Relaxed structures from a DFT study of the etch step (*N)2(*NH)SiCl + H2O(g) → (*N)(*NH)SiCl(OH) + *NH (H2O breaking the Si-N back bond (to *N)) on β-Si3N4(0001) with 6.0 Cl and 6.0 NH per nm²

They can include metastable forms, forms that only their symmetry keeps from distorting, and reference structures, such as a clean host or a free molecule. Many lattices were held, and may come from another functional. Learned potentials proposed many of the starting structures, and made any amorphous part.

A slab (9 Cl, 29 H, 60 N, 1 O and 45 Si atoms), relaxed in r2SCAN+rVV10 with the first 60 atoms held:
144
Lattice="13.1581 0 0 -6.5791 11.3953 0 0 0 25" pbc="T T F"
H 10.907 0.976 6
H 6.859 1.361 6
H 1.971 1.461 6
H 4.328 4.775 6
H 0.28 5.159 6
H 8.55 5.26 6
H -2.251 8.573 6
H 6.859 8.958 6
H 1.971 9.058 6
H 4.546 1.866 6.36
H -0.657 2.727 6.36
H 9.269 3.005 6.359
H -2.033 5.664 6.36
H 5.922 6.525 6.36
H 2.689 6.803 6.359
H 4.546 9.463 6.36
H -0.657 10.323 6.36
H -3.89 10.602 6.359
N 8.772 0 7.197
Si 10.487 0.212 7.197
Si 7.731 1.379 7.197
Si 1.52 2.207 7.197
N -0.203 2.392 7.197
N 4.609 2.426 7.197
N 8.752 2.779 7.197
N 2.193 3.798 7.197
Si 3.908 4.011 7.197
Si 1.152 5.177 7.197
Si 8.099 6.006 7.197
N -1.97 6.225 7.197
N 6.376 6.191 7.197
N 2.173 6.577 7.197
N -4.386 7.597 7.197
Si -2.672 7.809 7.197
Si 7.731 8.975 7.197
Si 1.52 9.804 7.197
N -0.203 9.989 7.197
N 4.609 10.023 7.197
N -4.406 10.375 7.197
N 4.386 0 8.649
N 10.985 1.02 8.649
N 1.97 1.372 8.649
N 6.783 1.406 8.649
Si 5.059 1.591 8.649
Si -1.152 2.42 8.649
Si 9.251 3.586 8.649
N -2.193 3.799 8.649
N 4.406 4.818 8.649
N 0.203 5.205 8.649
N 8.549 5.171 8.649
Si -1.52 5.389 8.649
Si 5.427 6.218 8.649
Si 2.672 7.384 8.649
N 4.386 7.597 8.649
N -2.173 8.617 8.649
N 1.97 8.969 8.649
N 6.782 9.003 8.649
Si 5.059 9.188 8.649
Si -1.152 10.017 8.649
Si -3.908 11.183 8.649
N 8.772 0 10.103
Si 10.488 0.205 10.097
Si 7.736 1.383 10.098
Si 1.513 2.211 10.096
N -0.214 2.389 10.097
N 4.62 2.42 10.097
N 8.753 2.79 10.097
N 2.193 3.799 10.104
Si 3.909 4.004 10.098
Si 1.156 5.183 10.098
Si 8.093 6.007 10.098
N -1.96 6.217 10.097
N 6.365 6.186 10.097
N 2.175 6.589 10.097
N -4.386 7.597 10.106
Si -2.669 7.802 10.097
Si 7.737 8.98 10.096
Si 1.512 9.806 10.098
N -0.215 9.984 10.097
N 4.617 10.015 10.096
N -4.403 10.386 10.097
N 10.968 1.025 11.548
N 1.985 1.385 11.547
N 6.786 1.388 11.549
N 4.388 4.825 11.549
N 0.206 5.186 11.549
N 8.564 5.183 11.55
N -2.191 8.624 11.549
N 1.982 8.98 11.549
N 6.785 8.984 11.547
N 4.386 0.001 11.646
Si 5.07 1.588 11.557
Si -1.16 2.412 11.556
Si 9.248 3.596 11.557
N -2.193 3.797 11.646
Si -1.51 5.384 11.557
Si 5.419 6.212 11.556
Si 2.669 7.395 11.557
N 4.385 7.597 11.647
Si 5.069 9.184 11.555
Si -1.161 10.011 11.556
Si -3.91 11.196 11.554
N -0.142 2.386 12.921
N 4.582 2.481 12.921
N 8.721 2.725 12.921
N 6.437 6.191 12.921
N -2 6.278 12.921
N 2.141 6.524 12.921
N -0.144 9.989 12.922
N 4.583 10.077 12.921
N -4.443 10.327 12.92
Si 10.465 0.219 12.991
Si 7.736 1.355 12.991
Si 1.538 2.223 12.99
Si 3.885 4.018 12.99
Si 1.156 5.155 12.991
Si 8.116 6.021 12.991
Si -2.692 7.816 12.99
Si 7.738 8.953 12.984
Si 1.535 9.819 12.99
N 2.193 3.799 13.057
N -4.386 7.598 13.06
N 2.193 11.394 13.058
H 4.588 1.955 13.787
H -0.599 2.649 13.787
H 9.178 2.991 13.786
H -1.994 5.75 13.786
H 5.973 6.433 13.789
H 2.596 6.791 13.786
H 4.549 9.536 13.777
H -0.6 10.261 13.784
H -3.983 10.593 13.783
Cl 10.967 1.095 14.791
Cl 2.044 1.352 14.793
Cl 6.725 1.351 14.793
Cl 4.386 4.895 14.793
Cl 0.143 5.146 14.789
Cl 8.623 5.148 14.793
Cl -2.193 8.698 14.791
Cl 2.048 8.946 14.79
Cl 6.725 8.949 14.794
H 6.413 11.21 16.31
O 12.981 0.104 17.228
H -6.142 10.906 17.67

A slab (9 Cl, 29 H, 60 N, 1 O and 45 Si atoms), relaxed in r2SCAN+rVV10 with the first 60 atoms held:
144
Lattice="13.1581 0 0 -6.5791 11.3953 0 0 0 25" pbc="T T F"
H 10.907 0.976 6
H 6.859 1.361 6
H 1.971 1.461 6
H 4.328 4.775 6
H 0.28 5.159 6
H 8.55 5.26 6
H -2.251 8.573 6
H 6.859 8.958 6
H 1.971 9.058 6
H 4.546 1.866 6.36
H -0.657 2.727 6.36
H 9.269 3.005 6.359
H -2.033 5.664 6.36
H 5.922 6.525 6.36
H 2.689 6.803 6.359
H 4.546 9.463 6.36
H -0.657 10.323 6.36
H -3.89 10.602 6.359
N 8.772 0 7.197
Si 10.487 0.212 7.197
Si 7.731 1.379 7.197
Si 1.52 2.207 7.197
N -0.203 2.392 7.197
N 4.609 2.426 7.197
N 8.752 2.779 7.197
N 2.193 3.798 7.197
Si 3.908 4.011 7.197
Si 1.152 5.177 7.197
Si 8.099 6.006 7.197
N -1.97 6.225 7.197
N 6.376 6.191 7.197
N 2.173 6.577 7.197
N -4.386 7.597 7.197
Si -2.672 7.809 7.197
Si 7.731 8.975 7.197
Si 1.52 9.804 7.197
N -0.203 9.989 7.197
N 4.609 10.023 7.197
N -4.406 10.375 7.197
N 4.386 0 8.649
N 10.985 1.02 8.649
N 1.97 1.372 8.649
N 6.783 1.406 8.649
Si 5.059 1.591 8.649
Si -1.152 2.42 8.649
Si 9.251 3.586 8.649
N -2.193 3.799 8.649
N 4.406 4.818 8.649
N 0.203 5.205 8.649
N 8.549 5.171 8.649
Si -1.52 5.389 8.649
Si 5.427 6.218 8.649
Si 2.672 7.384 8.649
N 4.386 7.597 8.649
N -2.173 8.617 8.649
N 1.97 8.969 8.649
N 6.782 9.003 8.649
Si 5.059 9.188 8.649
Si -1.152 10.017 8.649
Si -3.908 11.183 8.649
Si 10.515 0.209 10.115
Si 7.753 1.365 10.087
Si 1.491 2.236 10.084
N -0.22 2.397 10.097
N 4.602 2.412 10.091
N 8.746 2.782 10.083
N 2.196 3.788 10.133
Si 3.914 4.009 10.105
Si 1.151 5.19 10.099
Si 8.079 6.007 10.099
N -1.967 6.231 10.083
N 6.352 6.189 10.105
N 2.187 6.574 10.085
N 8.767 7.596 10.106
Si -2.673 7.807 10.096
Si 7.728 8.97 10.102
Si 1.527 9.793 10.106
N -0.204 9.987 10.092
N 4.635 10.014 10.108
N -4.394 10.374 10.098
N 2.218 11.384 10.111
N 6.812 1.366 11.532
Si 5.116 1.609 11.542
Si 9.214 3.603 11.539
N 0.189 5.196 11.515
N 8.528 5.181 11.547
Si -1.519 5.399 11.538
N -2.191 8.633 11.546
N 4.414 0.022 11.627
H 0.866 0.715 11.607
N 11.03 1.037 11.571
N 1.761 1.239 11.605
Si -1.18 2.502 11.56
N 10.91 3.837 11.574
N 4.364 4.815 11.561
Si 5.401 6.197 11.573
Si 2.653 7.343 11.577
N 1.973 8.943 11.554
N 6.793 9.009 11.567
Si 5.062 9.175 11.577
Si -1.138 10.006 11.555
Si -3.83 11.102 11.565
N 4.373 7.588 11.665
N 4.665 2.504 12.886
N 8.717 2.72 12.902
N -0.182 2.792 12.901
N 6.427 6.198 12.931
N -1.994 6.277 12.911
N 2.134 6.38 12.885
N -0.134 9.993 12.923
N 4.578 10.077 12.939
N -4.33 10.247 12.931
Si 10.48 0.231 13.009
Si 7.746 1.341 12.988
Si 3.846 3.972 13.003
Si 1.109 4.992 12.981
Si 8.102 6.006 13.001
Si -2.688 7.811 12.995
Si 7.756 8.932 13.003
Si 1.548 9.805 12.989
N 2.207 11.38 13.039
N 2.168 3.641 13.113
N 8.777 7.572 13.06
Si 1.374 2.063 13.332
H 4.561 1.938 13.725
H -0.781 2.72 13.725
H 9.171 2.995 13.765
H -1.917 5.767 13.785
H 5.949 6.38 13.807
H 2.578 6.629 13.762
H 4.523 9.532 13.792
H -0.589 10.273 13.784
H -3.862 10.536 13.786
O 0.496 0.769 13.943
H 0.938 0.201 14.578
Cl 10.859 1.18 14.799
Cl 6.742 1.333 14.783
Cl 4.363 4.896 14.785
Cl 8.612 5.125 14.792
Cl 0.174 5.206 14.826
Cl -2.169 8.667 14.797
Cl 2.058 8.885 14.759
Cl 6.757 8.969 14.806
Cl 2.856 1.472 14.982

A slab (9 Cl, 29 H, 60 N, 1 O and 45 Si atoms), relaxed in r2SCAN+rVV10 with the first 60 atoms held:
144
Lattice="13.1581 0 0 -6.5791 11.3953 0 0 0 25" pbc="T T F"
H 10.907 0.976 6
H 6.859 1.361 6
H 1.971 1.461 6
H 4.328 4.775 6
H 0.28 5.159 6
H 8.55 5.26 6
H -2.251 8.573 6
H 6.859 8.958 6
H 1.971 9.058 6
H 4.546 1.866 6.36
H -0.657 2.727 6.36
H 9.269 3.005 6.359
H -2.033 5.664 6.36
H 5.922 6.525 6.36
H 2.689 6.803 6.359
H 4.546 9.463 6.36
H -0.657 10.323 6.36
H -3.89 10.602 6.359
N 8.772 0 7.197
Si 10.487 0.212 7.197
Si 7.731 1.379 7.197
Si 1.52 2.207 7.197
N -0.203 2.392 7.197
N 4.609 2.426 7.197
N 8.752 2.779 7.197
N 2.193 3.798 7.197
Si 3.908 4.011 7.197
Si 1.152 5.177 7.197
Si 8.099 6.006 7.197
N -1.97 6.225 7.197
N 6.376 6.191 7.197
N 2.173 6.577 7.197
N -4.386 7.597 7.197
Si -2.672 7.809 7.197
Si 7.731 8.975 7.197
Si 1.52 9.804 7.197
N -0.203 9.989 7.197
N 4.609 10.023 7.197
N -4.406 10.375 7.197
N 4.386 0 8.649
N 10.985 1.02 8.649
N 1.97 1.372 8.649
N 6.783 1.406 8.649
Si 5.059 1.591 8.649
Si -1.152 2.42 8.649
Si 9.251 3.586 8.649
N -2.193 3.799 8.649
N 4.406 4.818 8.649
N 0.203 5.205 8.649
N 8.549 5.171 8.649
Si -1.52 5.389 8.649
Si 5.427 6.218 8.649
Si 2.672 7.384 8.649
N 4.386 7.597 8.649
N -2.173 8.617 8.649
N 1.97 8.969 8.649
N 6.782 9.003 8.649
Si 5.059 9.188 8.649
Si -1.152 10.017 8.649
Si -3.908 11.183 8.649
N 8.772 0 10.103
Si 10.489 0.206 10.098
Si 7.736 1.383 10.098
Si 1.512 2.21 10.096
N -0.215 2.387 10.099
N 4.617 2.418 10.097
N 8.755 2.789 10.097
N 2.192 3.798 10.105
Si 3.909 4.004 10.097
Si 1.157 5.183 10.098
Si 8.092 6.007 10.098
N -1.961 6.217 10.097
N 6.365 6.186 10.096
N 2.177 6.587 10.096
N -4.386 7.596 10.104
Si -2.669 7.802 10.098
Si 7.737 8.98 10.097
Si 1.513 9.806 10.097
N -0.214 9.985 10.097
N 4.619 10.016 10.096
N -4.405 10.388 10.097
N 10.968 1.024 11.55
N 1.983 1.384 11.549
N 6.785 1.389 11.549
N 4.388 4.825 11.549
N 0.207 5.189 11.55
N 8.562 5.182 11.55
N -2.19 8.622 11.55
N 1.983 8.979 11.548
N 6.786 8.987 11.549
N 4.386 0 11.645
Si 5.07 1.587 11.556
Si -1.162 2.41 11.56
Si 9.249 3.596 11.557
N -2.193 3.797 11.645
Si -1.51 5.385 11.557
Si 5.42 6.211 11.555
Si 2.673 7.396 11.553
N 4.388 7.597 11.641
Si 5.07 9.185 11.555
Si -1.16 10.009 11.556
Si -3.909 11.193 11.556
N -0.144 2.392 12.927
N 4.578 2.481 12.92
N 8.721 2.725 12.922
N 6.436 6.189 12.92
N -2.001 6.276 12.922
N 2.151 6.524 12.918
N -0.143 9.987 12.92
N 4.578 10.074 12.919
N -4.438 10.324 12.921
Si 10.466 0.219 12.995
Si 7.738 1.354 12.99
Si 1.534 2.229 12.983
Si 3.886 4.019 12.99
Si 1.158 5.161 12.991
Si 8.115 6.02 12.992
Si -2.694 7.814 12.99
Si 7.735 8.953 12.99
Si 1.537 9.819 12.989
N 2.193 3.801 13.063
N -4.387 7.596 13.059
N 2.192 11.393 13.055
H 4.611 1.962 13.79
H -0.6 2.659 13.793
H 9.187 2.981 13.784
H -2.003 5.746 13.786
H 5.979 6.455 13.784
H 2.599 6.797 13.784
H 4.59 9.55 13.786
H -0.599 10.249 13.786
H -3.956 10.565 13.779
Cl 10.967 1.094 14.786
Cl 2.06 1.343 14.791
Cl 6.723 1.347 14.792
Cl 4.389 4.893 14.795
Cl 8.623 5.146 14.792
Cl 0.149 5.164 14.788
Cl -2.195 8.698 14.791
Cl 2.045 8.945 14.791
Cl 6.724 8.949 14.793
H 0.349 2.156 16.466
O -0.408 2.533 16.928
H -0.025 3.207 17.498

A slab (9 Cl, 29 H, 60 N, 1 O and 45 Si atoms), relaxed in r2SCAN+rVV10 with the first 60 atoms held:
144
Lattice="13.1581 0 0 -6.5791 11.3953 0 0 0 25" pbc="T T F"
H 10.907 0.976 6
H 6.859 1.361 6
H 1.971 1.461 6
H 4.328 4.775 6
H 0.28 5.159 6
H 8.55 5.26 6
H -2.251 8.573 6
H 6.859 8.958 6
H 1.971 9.058 6
H 4.546 1.866 6.36
H -0.657 2.727 6.36
H 9.269 3.005 6.359
H -2.033 5.664 6.36
H 5.922 6.525 6.36
H 2.689 6.803 6.359
H 4.546 9.463 6.36
H -0.657 10.323 6.36
H -3.89 10.602 6.359
N 8.772 0 7.197
Si 10.487 0.212 7.197
Si 7.731 1.379 7.197
Si 1.52 2.207 7.197
N -0.203 2.392 7.197
N 4.609 2.426 7.197
N 8.752 2.779 7.197
N 2.193 3.798 7.197
Si 3.908 4.011 7.197
Si 1.152 5.177 7.197
Si 8.099 6.006 7.197
N -1.97 6.225 7.197
N 6.376 6.191 7.197
N 2.173 6.577 7.197
N -4.386 7.597 7.197
Si -2.672 7.809 7.197
Si 7.731 8.975 7.197
Si 1.52 9.804 7.197
N -0.203 9.989 7.197
N 4.609 10.023 7.197
N -4.406 10.375 7.197
N 4.386 0 8.649
N 10.985 1.02 8.649
N 1.97 1.372 8.649
N 6.783 1.406 8.649
Si 5.059 1.591 8.649
Si -1.152 2.42 8.649
Si 9.251 3.586 8.649
N -2.193 3.799 8.649
N 4.406 4.818 8.649
N 0.203 5.205 8.649
N 8.549 5.171 8.649
Si -1.52 5.389 8.649
Si 5.427 6.218 8.649
Si 2.672 7.384 8.649
N 4.386 7.597 8.649
N -2.173 8.617 8.649
N 1.97 8.969 8.649
N 6.782 9.003 8.649
Si 5.059 9.188 8.649
Si -1.152 10.017 8.649
Si -3.908 11.183 8.649
N 8.772 -0.001 10.104
Si 10.488 0.205 10.096
Si 7.736 1.383 10.098
Si 1.513 2.209 10.097
N -0.214 2.388 10.096
N 4.618 2.419 10.097
N 8.755 2.789 10.097
N 2.193 3.799 10.105
Si 3.909 4.004 10.098
Si 1.157 5.183 10.098
Si 8.092 6.008 10.098
N -1.961 6.217 10.097
N 6.365 6.187 10.097
N 2.176 6.588 10.097
N -4.386 7.597 10.104
Si -2.669 7.802 10.098
Si 7.737 8.981 10.097
Si 1.512 9.805 10.098
N -0.214 9.986 10.097
N 4.618 10.016 10.097
N -4.404 10.387 10.097
N 10.968 1.027 11.547
N 1.982 1.383 11.549
N 6.785 1.388 11.549
N 4.389 4.824 11.55
N 0.207 5.188 11.549
N 8.563 5.182 11.549
N -2.189 8.622 11.549
N 1.983 8.981 11.55
N 6.786 8.986 11.549
N 4.385 0 11.645
Si 5.069 1.587 11.556
Si -1.16 2.414 11.554
Si 9.249 3.597 11.556
N -2.193 3.799 11.645
Si -1.51 5.386 11.556
Si 5.419 6.211 11.557
Si 2.67 7.395 11.557
N 4.387 7.597 11.646
Si 5.071 9.184 11.556
Si -1.16 10.01 11.557
Si -3.91 11.193 11.557
N -0.143 2.391 12.919
N 4.578 2.478 12.921
N 8.721 2.726 12.92
N 6.437 6.189 12.921
N -2 6.277 12.921
N 2.143 6.524 12.922
N -0.142 9.991 12.921
N 4.583 10.078 12.921
N -4.438 10.323 12.922
Si 10.464 0.218 12.986
Si 7.736 1.357 12.99
Si 1.536 2.224 12.989
Si 3.887 4.017 12.992
Si 1.158 5.155 12.99
Si 8.116 6.022 12.991
Si -2.693 7.816 12.991
Si 7.735 8.953 12.991
Si 1.536 9.819 12.992
N 8.773 0 13.06
N 2.193 3.798 13.059
N -4.386 7.597 13.059
H 4.586 1.952 13.787
H -0.597 2.683 13.777
H 9.162 3.006 13.789
H -1.999 5.749 13.786
H 5.979 6.453 13.786
H 2.601 6.789 13.786
H 4.575 9.547 13.784
H -0.601 10.25 13.787
H -3.971 10.578 13.784
Cl 10.965 1.1 14.793
Cl 2.037 1.349 14.793
Cl 6.727 1.354 14.793
Cl 4.389 4.894 14.793
Cl 0.144 5.145 14.791
Cl 8.626 5.148 14.793
Cl -2.191 8.696 14.79
Cl 2.052 8.948 14.79
Cl 6.723 8.946 14.79
H 6.534 11.351 16.288
O 6.661 11.185 17.228
H -0.208 0.601 17.653

A slab (9 Cl, 29 H, 60 N, 1 O and 45 Si atoms), relaxed in r2SCAN+rVV10 with the first 60 atoms held:
144
Lattice="13.1581 0 0 -6.5791 11.3953 0 0 0 25" pbc="T T F"
H 10.907 0.976 6
H 6.859 1.361 6
H 1.971 1.461 6
H 4.328 4.775 6
H 0.28 5.159 6
H 8.55 5.26 6
H -2.251 8.573 6
H 6.859 8.958 6
H 1.971 9.058 6
H 4.546 1.866 6.36
H -0.657 2.727 6.36
H 9.269 3.005 6.359
H -2.033 5.664 6.36
H 5.922 6.525 6.36
H 2.689 6.803 6.359
H 4.546 9.463 6.36
H -0.657 10.323 6.36
H -3.89 10.602 6.359
N 8.772 0 7.197
Si 10.487 0.212 7.197
Si 7.731 1.379 7.197
Si 1.52 2.207 7.197
N -0.203 2.392 7.197
N 4.609 2.426 7.197
N 8.752 2.779 7.197
N 2.193 3.798 7.197
Si 3.908 4.011 7.197
Si 1.152 5.177 7.197
Si 8.099 6.006 7.197
N -1.97 6.225 7.197
N 6.376 6.191 7.197
N 2.173 6.577 7.197
N -4.386 7.597 7.197
Si -2.672 7.809 7.197
Si 7.731 8.975 7.197
Si 1.52 9.804 7.197
N -0.203 9.989 7.197
N 4.609 10.023 7.197
N -4.406 10.375 7.197
N 4.386 0 8.649
N 10.985 1.02 8.649
N 1.97 1.372 8.649
N 6.783 1.406 8.649
Si 5.059 1.591 8.649
Si -1.152 2.42 8.649
Si 9.251 3.586 8.649
N -2.193 3.799 8.649
N 4.406 4.818 8.649
N 0.203 5.205 8.649
N 8.549 5.171 8.649
Si -1.52 5.389 8.649
Si 5.427 6.218 8.649
Si 2.672 7.384 8.649
N 4.386 7.597 8.649
N -2.173 8.617 8.649
N 1.97 8.969 8.649
N 6.782 9.003 8.649
Si 5.059 9.188 8.649
Si -1.152 10.017 8.649
Si -3.908 11.183 8.649
N 8.772 -0.001 10.104
Si 10.488 0.205 10.097
Si 7.736 1.383 10.098
Si 1.513 2.21 10.097
N -0.214 2.388 10.097
N 4.618 2.419 10.097
N 8.754 2.789 10.097
N 2.193 3.799 10.105
Si 3.909 4.005 10.098
Si 1.157 5.182 10.098
Si 8.092 6.007 10.098
N -1.962 6.217 10.098
N 6.365 6.187 10.097
N 2.177 6.588 10.097
N -4.386 7.597 10.104
Si -2.669 7.802 10.098
Si 7.736 8.98 10.097
Si 1.513 9.805 10.098
N -0.214 9.985 10.097
N 4.619 10.016 10.097
N -4.404 10.387 10.096
N 10.967 1.026 11.548
N 1.984 1.383 11.548
N 6.785 1.387 11.549
N 4.388 4.825 11.549
N 0.207 5.187 11.55
N 8.563 5.182 11.55
N -2.19 8.623 11.549
N 1.983 8.98 11.549
N 6.786 8.986 11.549
N 4.386 0 11.644
Si 5.07 1.587 11.556
Si -1.16 2.412 11.557
Si 9.249 3.596 11.557
N -2.193 3.798 11.646
Si -1.509 5.385 11.557
Si 5.419 6.212 11.556
Si 2.67 7.395 11.556
N 4.386 7.598 11.645
Si 5.07 9.185 11.557
Si -1.16 10.01 11.556
Si -3.909 11.194 11.554
N -0.142 2.387 12.922
N 4.58 2.48 12.92
N 8.72 2.726 12.921
N 6.437 6.191 12.921
N -1.999 6.278 12.922
N 2.144 6.523 12.92
N -0.143 9.988 12.92
N 4.583 10.079 12.922
N -4.437 10.324 12.919
Si 10.464 0.221 12.99
Si 7.735 1.355 12.99
Si 1.537 2.223 12.987
Si 3.886 4.018 12.991
Si 1.157 5.155 12.991
Si 8.116 6.02 12.992
Si -2.693 7.815 12.99
Si 7.738 8.952 12.987
Si 1.536 9.819 12.991
N 8.772 -0.001 13.056
N 2.193 3.797 13.059
N -4.386 7.596 13.059
H 4.599 1.957 13.788
H -0.597 2.661 13.785
H 9.17 2.996 13.787
H -1.988 5.752 13.788
H 5.976 6.439 13.788
H 2.597 6.791 13.786
H 4.57 9.547 13.785
H -0.6 10.248 13.786
H -3.962 10.574 13.778
Cl 10.961 1.101 14.79
Cl 2.048 1.348 14.792
Cl 6.725 1.35 14.792
Cl 4.388 4.893 14.793
Cl 0.145 5.145 14.79
Cl 8.622 5.147 14.793
Cl -2.194 8.698 14.791
Cl 2.049 8.946 14.789
Cl 6.729 8.953 14.795
H 6.429 11.387 16.289
O 12.895 0.064 17.243
H -5.994 11.182 17.603

A slab (9 Cl, 29 H, 60 N, 1 O and 45 Si atoms), relaxed in r2SCAN+rVV10 with the first 60 atoms held:
144
Lattice="13.1581 0 0 -6.5791 11.3953 0 0 0 25" pbc="T T F"
H 10.907 0.976 6
H 6.859 1.361 6
H 1.971 1.461 6
H 4.328 4.775 6
H 0.28 5.159 6
H 8.55 5.26 6
H -2.251 8.573 6
H 6.859 8.958 6
H 1.971 9.058 6
H 4.546 1.866 6.36
H -0.657 2.727 6.36
H 9.269 3.005 6.359
H -2.033 5.664 6.36
H 5.922 6.525 6.36
H 2.689 6.803 6.359
H 4.546 9.463 6.36
H -0.657 10.323 6.36
H -3.89 10.602 6.359
N 8.772 0 7.197
Si 10.487 0.212 7.197
Si 7.731 1.379 7.197
Si 1.52 2.207 7.197
N -0.203 2.392 7.197
N 4.609 2.426 7.197
N 8.752 2.779 7.197
N 2.193 3.798 7.197
Si 3.908 4.011 7.197
Si 1.152 5.177 7.197
Si 8.099 6.006 7.197
N -1.97 6.225 7.197
N 6.376 6.191 7.197
N 2.173 6.577 7.197
N -4.386 7.597 7.197
Si -2.672 7.809 7.197
Si 7.731 8.975 7.197
Si 1.52 9.804 7.197
N -0.203 9.989 7.197
N 4.609 10.023 7.197
N -4.406 10.375 7.197
N 4.386 0 8.649
N 10.985 1.02 8.649
N 1.97 1.372 8.649
N 6.783 1.406 8.649
Si 5.059 1.591 8.649
Si -1.152 2.42 8.649
Si 9.251 3.586 8.649
N -2.193 3.799 8.649
N 4.406 4.818 8.649
N 0.203 5.205 8.649
N 8.549 5.171 8.649
Si -1.52 5.389 8.649
Si 5.427 6.218 8.649
Si 2.672 7.384 8.649
N 4.386 7.597 8.649
N -2.173 8.617 8.649
N 1.97 8.969 8.649
N 6.782 9.003 8.649
Si 5.059 9.188 8.649
Si -1.152 10.017 8.649
Si -3.908 11.183 8.649
N 8.776 0.014 10.113
Si 10.496 0.22 10.108
Si 7.73 1.395 10.102
Si 1.507 2.21 10.096
N -0.219 2.413 10.118
N 4.602 2.419 10.088
N 8.764 2.79 10.101
N 2.185 3.8 10.139
Si 3.9 4.004 10.107
Si 1.152 5.187 10.111
Si 8.082 5.988 10.103
N -1.961 6.218 10.093
N 6.353 6.157 10.106
N 2.176 6.59 10.09
N 8.766 7.571 10.106
Si -2.679 7.8 10.093
Si 7.744 8.96 10.088
Si 1.515 9.818 10.091
N -0.211 9.987 10.094
N 4.621 10.027 10.093
N -4.353 10.319 10.069
N 1.919 1.277 11.458
N 6.767 1.422 11.55
Si 2.696 7.421 11.521
N -2.2 8.624 11.545
N 1.984 8.989 11.537
N 6.791 8.989 11.539
Si 5.081 9.187 11.542
Si -1.162 10.007 11.548
Si -3.886 11.151 11.522
N 4.394 0 11.628
N 10.994 1.031 11.581
Si 5.044 1.602 11.557
Si -1.128 2.43 11.601
Si 9.259 3.591 11.563
N 4.343 4.813 11.583
N 0.206 5.228 11.579
N 8.556 5.168 11.555
Si -1.52 5.396 11.557
Si 5.401 6.192 11.565
N 4.404 7.604 11.61
N -2.179 3.801 11.657
H 1.09 1.154 12.039
N 4.47 2.464 12.904
N 8.738 2.711 12.925
N 6.427 6.186 12.921
N -2.069 6.272 12.902
N 2.232 6.556 12.888
N -0.157 9.968 12.918
N 4.566 10.063 12.911
N -4.45 10.329 12.904
Si 10.427 0.194 12.986
Si 7.714 1.366 12.991
Si 3.795 4.004 13.026
Si 1.131 5.304 13.037
Si 8.105 6.021 12.989
Si -2.718 7.826 12.986
Si 7.728 8.963 12.988
Si 1.519 9.81 12.981
N 2.159 11.391 13.036
N -0.188 2.329 13.069
N 8.75 7.601 13.061
N 2.078 3.886 13.306
H 4.156 1.836 13.638
H 2.708 6.815 13.744
H -0.889 2.075 13.774
H 9.164 2.996 13.798
H -2.11 5.728 13.756
H 5.962 6.389 13.798
H 4.544 9.52 13.766
H -0.615 10.232 13.783
H -4.112 10.745 13.762
Si 1.239 2.578 13.991
O 2.286 1.34 14.318
Cl 6.679 1.377 14.766
Cl 4.43 4.876 14.807
Cl 8.608 5.147 14.795
Cl 0.117 5.701 14.774
Cl -2.215 8.698 14.79
Cl 2.045 8.954 14.785
Cl 6.719 8.991 14.793
Cl 10.858 0.988 14.859
H 2.187 1.085 15.244
Cl 0.543 2.796 15.943
